First-principles data

## cubic Ir (Fm$\bar{3}$m, No. 225), magnesium at a substitutional site (MgIr)
r2SCAN + defect scattering theory results
remark: spin-orbit coupling would change it
dρ_0/dc (c → 0): 3.83 μΩ cm per at.%